Simulation summary

compound  symmetry  system  method  remark  mean electron effective mass [m_e]
C14H12N2S4  P-1  at 2 GPa  r2SCAN+rVV10  doubtful  1.87
Zn2Sb2O7  C2/m  -  PBEsol  -  0.26
TaNbN2  Imm2  (001) plane strained biaxially by -2%  WC  doubtful: the gap is so narrow that the bands may be inverted  0.40
La3NbO7  Pnma  -1.2% biaxial strain in the (100) plane  HSE06  doubtful  1.67